rev-vdW-DF2 run on the reaction ScBr3(g) + 5/2 SiH2Cl2(g) → ScSi(s) + 3/2 SiBr2(g) + 5 HCl(g) (remark: this method missed its lab check, putting depositions too far uphill) finished: ΔE_elec of reaction = 6.08 eV, Δ_rG at 200 °C, p_i = 1 bar for every gas = 4.20 eV, Δ_rG at 300 °C, p_i = 1 bar for every gas = 3.83 eV, Δ_rG at 400 °C, p_i = 1 bar for every gas = 3.47 eV
rev-vdW-DF2 run on the reaction 18/7 Mo5Si3(s) + MoH2Cp2(g) → 27/7 MoSi2(s) + 10 MoC(s) + 6 H2(g) (remark: this method missed its lab check, putting depositions too far uphill) finished: ΔE_elec of reaction = -3.49 eV, Δ_rG at 200 °C, p_i = 1 bar for every gas = -6.98 eV, Δ_rG at 300 °C, p_i = 1 bar for every gas = -7.43 eV, Δ_rG at 400 °C, p_i = 1 bar for every gas = -7.90 eV